{"compound": "unimolecular decomposition GeH(GeH3)⁻ → GeH3 + GeH⁻ in vacuum", "method": "ωB97M-V//ωB97X-D3(BJ)", "remark": "not checked against measurements", "dissociation energy D_0 [eV]": 2.76}
{"compound": "otherwise hydrogen-covered GaN(0001) surface", "system": "reaction NH3(g) + C2H5* → NH2* + C2H6(g) (exchange with a surface group; the molecule's H atom bonds to the surface group's C atom, and the rest of the molecule stays on the surface) at a surface Ga atom, fractional H surface coverage 0.75, Ga-H at a neighbouring site, slab supercell with 1.05 nm² surface area per side", "method": "HSE06-D3(BJ)//r2SCAN+rVV10", "remark": "not checked against measurements", "energy barrier measured from the adsorbed state [eV]": 1.92, "relative energy of the transition state (zero = separated reactants) [eV]": -0.01, "reverse barrier from the adsorbed products [eV]": 1.09}
{"compound": "amorphous phase of In-Ga-Zn-O with 10:1:1 cation stoichiometry", "system": "Ga atom (bonded to 4 O; 3.82 Å from the defect) at an O vacancy holding two H (charge 0; as two H on metals; the missing O was bonded to 2 In, 1 Ga and 1 Zn; nearest metals Ga at 2.2 Å, Zn at 2.2 Å, In at 2.2 Å, In at 2.3 Å and In at 3.6 Å)", "method": "LAK on r2SCAN geometries", "remark": "such values missed their lab check; a learned potential made the glass; the sign means little, as η is near 1", "⁷¹Ga quadrupolar coupling constant C_Q [MHz]": 15.7}
{"compound": "a Ge dangling bond (backed by three Si) near the interface of SiO2 on relaxed Si0.75Ge0.25(001)", "system": "0.5 Å into the Si0.75Ge0.25 from interface 2, total charge 0, reaction: Ge• + H2 → Ge-H + H", "method": "HISS", "remark": "one path at one site in one model; the end is hardly a minimum; the same calculation in HSE06 missed its lab check", "energy of the transition state relative to the final state [eV]": 0.02, "energy of the final state relative to the initial state [eV]": 1.32}
{"compound": "amorphous Al2O3 with 7.2 OH/nm²", "system": "reaction O-H* + GeH4 → O-GeH3* + H2, in-plane cell area 1.11 nm², pressure of the gas 10 Pa", "method": "transition-state theory on r2SCAN+rVV10", "remark": "this method missed its lab check on sticking probabilities; a higher saddle may lie on the way; a lower path may exist; includes a surface proton's move; one patch of a glass that a learned potential made; other bonds change too; the slab has a lower form", "base-10 logarithm of the per-site net rate in s⁻¹ at 150 °C, assuming no competing reactions": -14.2, "base-10 logarithm of the per-site net rate in s⁻¹ at 250 °C, assuming no competing reactions": -11.4, "base-10 logarithm of the per-site net rate in s⁻¹ at 350 °C, assuming no competing reactions": -9.4, "base-10 logarithm of the per-site net rate in s⁻¹ at 450 °C, assuming no competing reactions": -8.0}
{"compound": "*SiH3SiH2 → *SiH3 + *SiH2 on CoSi(100) (Co/Si-terminated, Si precoverage 12.8 nm⁻²)", "system": "periodic surface cell of 1.17 square nanometres", "method": "RPBE//rev-vdW-DF2", "remark": "not checked against measurements", "reaction energy at infinite separation of the adsorbed species [eV]": -0.22}
{"compound": "amorphous In-Ga-Zn oxide (In:Ga:Zn = 1:2:1)", "system": "Zn atom (bonded to 4 O; to 5 O without the defect; 2.62 Å from the defect) at an O vacancy (charge +2; the missing O was bonded to 1 In and 2 Ga; nearest metals Ga at 2.0 Å, In at 2.4 Å, Ga at 2.6 Å, Zn at 2.6 Å and In at 3.2 Å)", "method": "LAK on r2SCAN geometries", "remark": "such values missed their lab check; a learned potential made the glass; includes a lasting rearrangement of the glass", "⁶⁷Zn C_Q [MHz]": -16.8}
{"compound": "gaseous [MgF2]2", "system": "name: magnesium difluoride dimer", "method": "binary-encounter-Bethe (BEB) theory on Hartree-Fock orbitals with an ωB97M-V threshold", "remark": "not checked against measurements; its ionization threshold is unsure", "k_ion (Maxwellian electrons, kBT = 2 eV) [m³/s]": 4.2e-17, "k_ion (Maxwellian electrons, kBT = 3 eV) [m³/s]": 5.5e-16, "k_ion (Maxwellian electrons, kBT = 5 eV) [m³/s]": 5.3e-15, "k_ion (Maxwellian electrons, kBT = 10 eV) [m³/s]": 3.7e-14}
{"compound": "amorphous phase of In-Ga-Zn-O with 2:1:2 cation stoichiometry", "system": "O atom (bonded to 2 In and 1 Zn; 2.85 Å from the defect) at an O vacancy holding one H (charge +1; as H on metal; the missing O was bonded to 3 In and 1 Zn; nearest metals Zn at 1.8 Å, In at 2.2 Å, In at 2.4 Å, In at 2.6 Å and In at 3.2 Å)", "method": "r2SCAN meta-GGA", "remark": "not checked against measurements; a learned potential made the glass; without the cell's charged background, about 0.2 eV higher per unit of positive charge; with the core hole its sign may differ", "initial-state O 1s core-level shift (CLS) from the mean O binding energy in the defect-free film [eV]": -0.56, "initial-state chemical shift of the O 1s XPS binding energy from the same atom's defect-free value [eV]": 0.25}
{"compound": "Ru(PF3)5* dissociation into Ru(PF3)4* and PF3* on O-precovered Ru(0001) (7.5 O/nm²)", "system": "periodic surface cell of 1.59 square nanometres", "method": "RPBE//rev-vdW-DF2", "Ea,app (from the gas-phase reactant) [eV]": 2.46}
{"compound": "amorphous phase of InGaZnO4 (270 K/ps quench)", "system": "O atom (bonded to 2 Ga and 1 Zn; 3.35 Å from the defect) at an O vacancy holding one H (charge +1; as H on metal; the missing O was bonded to 1 In and 3 Zn; nearest metals Zn at 1.9 Å, Zn at 1.9 Å, Zn at 2.3 Å, In at 2.4 Å and Ga at 3.6 Å)", "method": "LAK on r2SCAN geometries", "remark": "such values missed their lab check; a learned potential made the glass", "¹⁷O NMR quadrupolar coupling parameter C_Q [MHz]": 5.02}
{"compound": "H(ads) on Si-precovered, Si-terminated C54-TiSi2(111) (15.4 Si adatoms per nm²)", "system": "periodic surface cell of 1.82 square nanometres", "method": "r2SCAN+rVV10//rev-vdW-DF2", "remark": "the same calculation in rev-vdW-DF2 missed its lab check on clean surfaces; the surface itself rearranges; the layer rearranges into a lower form than its reference; the layer is metastable", "formation energy E_f with respect to gaseous H2 [eV]": -0.52}
{"compound": "H3O⁺-assisted hydrolysis of SiF3–OSi(OH)3 (a cluster mimicking SiO2) at the Si–O bond in water", "system": "with 3 extra explicit water molecules and 1 M etchant, via an associative route other than the lowest route identified", "method": "ωB97M-V/C-PCM//B3LYP-D4", "remark": "this method missed its lab check; probably too high, as the hydronium must stay beside the bond", "ΔG‡(25 °C, largest rise from reactants or any earlier minimum) [kJ/mol]": 81.3}
{"compound": "amorphous In-Ga oxide (In:Ga = 2:1)", "system": "O atom (bonded to 2 In and 1 Ga at 1.84 to 2.13 Å), defect-free, quenched sample 2", "method": "r2SCAN with semicore states", "remark": "such values missed their lab check; a learned potential made the glass", "¹⁷O NMR quadrupolar coupling parameter C_Q [MHz]": 3.73}
{"compound": "the reaction Ir(MeCp)(cod)* + O* → Ir(cyclo[C(CH2)CHCHCHCH])(cod)* + OH* on Ir(211)", "system": "cod: 1,5-cyclooctadiene", "method": "harmonic transition-state theory on r2SCAN+rVV10//rev-vdW-DF2", "remark": "the same calculation in rev-vdW-DF2 missed its lab check on barriers", "log10 of the forward rate constant in site⁻¹ s⁻¹ at 200 °C and unit coverages": -2.5, "log10 of the forward rate constant in site⁻¹ s⁻¹ at 300 °C and unit coverages": 0.1, "log10 of the forward rate constant in site⁻¹ s⁻¹ at 400 °C and unit coverages": 2.0, "log10(k_rev/s⁻¹) at 300 °C, per site at unit coverages": -7.4}
{"compound": "polar orthorhombic (Pca2_1) Hf0.5Zr0.5O2, W on 12.5% of cation sites, compensating cation vacancies on 6.25% of cation sites", "system": "cell and ions relaxed to zero stress, single Zr14Hf12W4O64 SQS cell, single-domain state, 1 along the long axis, 3 along P measured from the fluorite phase", "method": "r2SCAN+rVV10", "remark": "not checked against measurements; the polar phase is strongly distorted", "stiffness matrix element C44 [GPa]": 61, "stiffness matrix element C55 [GPa]": 41, "stiffness matrix element C66 [GPa]": 83}
{"compound": "SiClI2 adsorbed on Ni/Si-terminated NiSi(111)", "method": "rev-vdW-DF2", "net Bader charge of the adsorbate [e]": -0.13, "ΔΦ (after minus before adsorption) at one adsorbate per 1.16 nm² [eV]": 0.00, "highest unscaled harmonic adsorbate frequency ω_max [cm^-1]": 508}
{"compound": "the gas-phase silylation AlF3 + SiH2Cl2 → Al(SiHCl2)F2 + HF", "method": "ωB97X-D3(BJ)", "length of the reacting Al–F bond in the first reactant [Å]": 1.64, "Mayer bond order of the reacting Al-F bond in the first reactant": 1.15, "first reactant's Hirshfeld charge on aluminum [e]": 0.86, "H–Si bond length (reacting bond, second reactant) [Å]": 1.47, "Mayer bond order of the reacting H-Si bond in the second reactant": 0.94}
{"compound": "amorphous phase of In-Ga-Zn-O with 1:4:1 cation stoichiometry", "system": "O atom (bonded to 1 In and 3 Ga; 3.99 Å from the defect) at an O vacancy (charge 0; the missing O was bonded to 3 Ga; nearest metals Ga at 1.4 Å, Ga at 1.6 Å, Ga at 2.1 Å, Ga at 2.8 Å and Ga at 3.4 Å)", "method": "r2SCAN meta-GGA", "remark": "not checked against measurements; a learned potential made the glass; with the core hole its sign may differ", "initial-state O 1s core-level shift (CLS) from the mean O binding energy in the defect-free film [eV]": 0.31, "initial-state chemical shift of the O 1s XPS binding energy from the same atom's defect-free value [eV]": 0.20}
{"compound": "single W atom on unsupported pristine trigonal-prismatic (1H) monolayer WSe2 at 6% equibiaxial tensile strain", "method": "HSE06+rVV10 on r2SCAN+rVV10 geometries", "remark": "not checked against measurements; a trap on the path costs more to leave", "out-of-plane migration barrier through the layer from the landing site [eV]": 1.34}
{"compound": "interstitial H near the interface of nitrided SiO2 on 4H-SiC(11-20)", "system": "1.5 Å into the 4H-SiC from interface 2, bonded to 1 N at charge +1, bonded to 2 Si at charge -1", "method": "HSE06 hybrid DFT", "remark": "one site in one model; shallow levels aren't counted; its depth differs with its charge", "stable charge state at the VBM of 4H-SiC [e]": 1, "stable defect charge in the n-type limit (EF = E_CBM) of 4H-SiC [e]": -1}
{"compound": "structurally distorted (100)-oriented cubic TaN with a bare surface", "system": "F atom (bonded to Ta of the surface) of reacted HF (split into F (on Ta) and H (on Ta)), adsorbed at a surface density of 0.65 × 10¹⁴ per cm²", "method": "PBEsol ΔSCF on r2SCAN+rVV10 geometries", "remark": "not checked against measurements; the thin slab distorts; the surface is metastable, as it has a lower form; the slab is probably too thin, so it may be 0.4 eV off; other products may be lower", "F 1s binding energy plus the adsorbate-free surface's work function minus the 1s binding energy of F bonded to H in gaseous HF [eV]": -6.55}
{"compound": "gas-phase dissociative ionization e⁻ + TaCl(OMe) → Ta(OMe) + Cl⁺ + 2 e⁻", "method": "r2SCAN-D4//ωB97X-D3(BJ)", "remark": "not checked against measurements; a ground state's spin is unsure", "thermochemical threshold Eth(0 K) [eV]": 18.74}
{"compound": "wurtzite ZnO doped with Mg (25% of all cation sites), with the dopants restricted to alternating c-planes", "system": "relaxed lattice, Zn36Mg12O48 simulation cell, single ferroelectric domain", "method": "HSE06 hybrid DFT", "remark": "not checked against measurements", "piezoelectric stress constant e33 [C m⁻²]": 1.27, "piezoelectric stress constant e31 [C m⁻²]": -0.57, "piezoelectric stress constant e15 [C m⁻²]": -0.43, "e31,f [C m⁻²]": -1.20}
{"compound": "Sn_Ga in free-standing monolayer GaSe", "method": "rev-vdW-DF2", "remark": "such values missed their lab check", "donor level (0/+1) above Ev [eV]": 1.26, "donor level (0/+1) below Ec [eV]": 0.61, "vacuum-aligned ε(+1/0) [eV]": -4.76, "acceptor level (-1/0) above Ev [eV]": 1.73, "acceptor level (-1/0) below Ec [eV]": 0.14, "vacuum-aligned ε(0/-1) [eV]": -4.29}
{"compound": "α-cristobalite SiO2(101) with 4.9 Q³ silanols/nm²", "system": "N atom (in C4H12NSi; bonded to 2 C and Si; accepting an H bond from O) of the adsorbed product of the step O-H* + SiH2(NEt2)2 → O-SiH2(NEt2)* + HNEt2, adsorbed at a surface density of 0.61 × 10¹⁴ per cm²", "method": "r2SCAN+rVV10", "remark": "the product may have lower forms", "minimum bond distance r_min(N–C) [Å]": 1.48, "longest N-C bond distance [Å]": 1.49, "N-Si bond distance [Å]": 1.75, "d(H···A) of the H-bond accepted from O [Å]": 1.65, "Δz above the uppermost heavy atom of the adsorbate-free surface [Å]": 1.7}
{"compound": "AlAs", "space_group": "F-43m, no. 216", "system": "negative Frank partial dislocation, partial with b = 1/3⟨111⟩ bounding a (111) stacking fault, ξ ∥ ⟨110⟩, lowest-energy core of those found, dipole supercell with cores 17 Å apart", "method": "r2SCAN meta-GGA", "remark": "not checked against measurements", "smallest bond angle in the aluminum-core dislocation structure [°]": 89, "maximum bond angle at the Al core [°]": 144, "min. ΔV_Voronoi/V_bulk, Al core [%]": -7.0, "most positive relative deviation of an atom's Voronoi cell volume from its bulk value at the Al core [%]": 18.5}
{"compound": "polar orthorhombic HfO2 (space group Pca2_1) with 12.5% of the cations replaced by Al and 12.5% by Ta", "system": "stress-free, Hf24Al4Ta4O64 SQS supercell, one configuration", "method": "r2SCAN+rVV10", "CN_eff(Al)": 5.4, "mean bond length at Al sites [Å]": 1.931, "CN_eff(Hf)": 6.4, "mean bond length at Hf sites [Å]": 2.110, "CN_eff(Ta)": 6.1, "mean bond length at Ta sites [Å]": 2.016}
{"compound": "gaseous 1-methylcyclopentadiene (MeCpH)", "system": "C atom (bonded to H and 2 C; C-C 1.35 to 1.46 Å; the higher in binding energy of 2 such), isolated molecule", "method": "r2SCAN+rVV10", "C-H bond distance [Å]": 1.08}
{"compound": "isolated Y⁰–Bi⁰ atom pair", "system": "state: lowest found, energy reference: free atoms", "method": "scalar-relativistic MP2", "remark": "not checked against measurements; lacks spin-orbit coupling, which matters here; less sure, as one determinant describes the pair poorly", "pair interaction energy at an interatomic distance of 1.8 Å [eV]": 13.28}
{"compound": "slab model of the orthorhombic Pca21 HfO2 (011) surface (free-standing, 8 cation layers)", "system": "polar axis along c, 3 H2O adsorbed on each surface per 37 Å² cell", "method": "r2SCAN+rVV10", "remark": "not checked against measurements", "parent bulk phase energy with the monoclinic (P21/c) bulk set to zero [meV per cation]": 44.8}
{"compound": "4H-SiC", "system": "V_{C}–V_{C} complex, both on k sites of C, spin moment 0 μB in charge state 0 and 1 μB in charge state -1", "method": "HSE06 hybrid DFT", "acceptor level (-1/0) above Ev [eV]": 2.38, "acceptor level (-1/0) below Ec [eV]": 0.76}